Compound; Symmetry; System; Method; Theoretical smallest direct gap [eV]
YScAlN3 (yttrium scandium aluminum nitride); P3m1; uniaxially strained by +0.8% along [1-100]; HSE06 hybrid DFT; 2.642
RbNaCdSe2 (rubidium sodium cadmium selenide); I-4m2; lattice parameters set to RbNaCdS2 values; HSE03; 1.916